Calculated properties

HfO2 (Pca21), F on O's site next to Mg on Hf's site, charge 0, spin 1/2, on the O site with 3 Hf at a mean 2.10 Å, about C1 symmetry, nucleus: Hf with 7 O at 2.02 to 2.27 Å, 2.27 Å from the atom with the most spin; HSE06 (remark: this charge is never the stable one; the electron may be partly the host's own; the isotropic part lacks core polarization); ¹⁷⁷Hf A-tensor eigenvalue of smallest magnitude: -13.5 MHz; intermediate-magnitude principal value of the ¹⁷⁷Hf hyperfine tensor: -14.5 MHz; ¹⁷⁷Hf A-tensor eigenvalue of largest magnitude: -15.7 MHz